| Compound | System | Method | Remark | Result |
|---|---|---|---|---|
| amorphous 1:2:1 indium-gallium-zinc oxide | O atom (bonded to 2 In and 1 Ga at 1.93 to 2.04 Å), defect-free, quenched sample 3 | LAK on r2SCAN geometries | such values missed their lab check; a learned potential made the glass; the sign means little, as η is near 1 | C_Q (e²qQ/h) of ¹⁷O 5.57 MHz |
| amorphous In-Ga-Zn oxide (In:Ga:Zn = 1:1:2) | O atom (bonded to 2 In and 1 Ga; to 2 In, 1 Ga and 1 Zn without the defect; 3.33 Å from the defect) at an O vacancy holding one H (charge -1; as H on metal; the missing O was bonded to 1 In, 1 Ga and 2 Zn; nearest metals Zn at 1.9 Å, Zn at 1.9 Å, In at 2.5 Å, Ga at 2.9 Å and In at 3.4 Å) | HSE06 on r2SCAN geometries | such values missed their lab check; a learned potential made the glass; it may ionize in a larger cell; metals trap two of the electrons, and in HSE06 such forms are almost never as stable as charge +1; includes a lasting rearrangement of the glass | C_Q (e²qQ/h) of ¹⁷O 4.74 MHz |
| amorphous indium-gallium oxide (3:1 In:Ga) | O atom (of a hydroxyl; neighbours Ga at 1.92 Å (which has 3 O), In at 2.32 Å (6 O), In at 2.34 Å (6 O); H at 0.970 Å; 0.97 Å from the defect) at an O vacancy holding two H (charge +2; as one H on metal and a hydroxyl; the missing O was bonded to 2 In and 2 Ga; nearest metals Ga at 2.0 Å, In at 2.2 Å, Ga at 2.2 Å, In at 2.7 Å and Ga at 3.4 Å) | r2SCAN | such values missed their lab check; a learned potential made the glass | C_Q (e²qQ/h) of ¹⁷O -6.27 MHz; quadrupolar asymmetry parameter ηQ 0.69 |
| a-InGaZnO4 (cooling rate 270 K/ps) | O atom (bonded to 1 In, 2 Ga and 1 Zn; 3.58 Å from the defect) at an O vacancy (charge 0; the missing O was bonded to 1 In, 2 Ga and 1 Zn; nearest metals Ga at 1.5 Å, Zn at 1.7 Å, Ga at 2.4 Å, In at 2.5 Å and In at 3.5 Å) | r2SCAN | such values missed their lab check; a learned potential made the glass | C_Q (e²qQ/h) of ¹⁷O -2.26 MHz; quadrupolar asymmetry parameter ηQ 0.07 |
| amorphous 2:2:1 indium-gallium-zinc oxide | O atom (bonded to 1 In, 1 Ga and 2 Zn at 1.88 to 2.25 Å), defect-free, quenched sample 2 | r2SCAN | such values missed their lab check; a learned potential made the glass | C_Q (e²qQ/h) of ¹⁷O -1.93 MHz; quadrupolar asymmetry parameter ηQ 0.62 |
| amorphous In-Ga-Zn oxide (In:Ga:Zn = 4:1:1) | O atom (bonded to 3 In and 1 Ga at 1.88 to 2.41 Å), defect-free, quenched sample 1 | LAK on r2SCAN geometries | such values missed their lab check; a learned potential made the glass | C_Q (e²qQ/h) of ¹⁷O -3.29 MHz |
| amorphous In-Zn oxide (In:Zn = 2:1) | O atom (bonded to 2 In and 1 Zn; 3.70 Å from the defect) at an O vacancy holding one H (charge -1; as H on metal; the missing O was bonded to 3 In; nearest metals In at 2.0 Å, In at 2.0 Å, In at 2.2 Å, In at 3.3 Å and In at 3.8 Å) | r2SCAN | such values missed their lab check; a learned potential made the glass; the structure isn't a minimum in HSE06; it may ionize in a larger cell; metals trap two of the electrons, and in HSE06 such forms are almost never as stable as charge +1; includes a lasting rearrangement of the glass | C_Q (e²qQ/h) of ¹⁷O 4.90 MHz; quadrupolar asymmetry parameter ηQ 0.50 |
| amorphous 3:1:1 indium-gallium-zinc oxide | O atom (bonded to 3 In and 1 Zn; 2.72 Å from the defect) at an O vacancy holding one H (charge +1; as H on metal; the missing O was bonded to 3 In and 1 Ga; nearest metals Ga at 1.7 Å, In at 2.3 Å, In at 2.6 Å, In at 2.7 Å and In at 3.3 Å) | r2SCAN | such values missed their lab check; a learned potential made the glass | C_Q (e²qQ/h) of ¹⁷O -3.65 MHz; quadrupolar asymmetry parameter ηQ 0.89 |